* rhombohedral ordered ZnS0.2Se0.6Te0.2 in R3m, arsenic substitutional on sulfur, 1 of 4 replaced: r2SCAN+D4 (remark: doubtful) net spin moment of the cell 0.482 μB, largest spin moment on one atom 0.057 μB
* Ru in Fm-3m: DFT (LDA) density of states within about 0.2 eV of the Fermi level 1.069 states/eV per atom, mean Fermi velocity 6.858 10⁵ m/s
* tetragonal Ti4CrGe3 in I4/mcm: DFT (r2SCAN) bulk modulus 158 GPa
* tetragonal MoPt4 (110) surface in I4/mmm, 7.7 Å thick: EAM (force field) surface energy 2.22 J/m²
* tetragonal Pt2CuZn in I4/mmm: SOGGA density of states within about 0.2 eV of the Fermi level 0.375 states/eV per atom, mean Fermi velocity 7.544 10⁵ m/s
* cubic HgTe in F-43m, tin substitutional on mercury, 1 of 16 replaced: WC (remark: doubtful: it includes the strain energy of another functional's geometry) substitution energy 0.59 eV
* USi in Pnma, (010) surface, 5.2 Å film: PBEsol+SOC work function 3.82 eV
* tetragonal Sr2Pt3AgAl4 in P-4m2, calcium substitutional on strontium, 1 of 8 replaced: DFT (r2SCAN) lattice constant a 4.438 Å, lattice constant c 10.18 Å, mean distance from the doped site to its 16 nearest neighbours 3.357 Å, change in volume per atom -0.645 %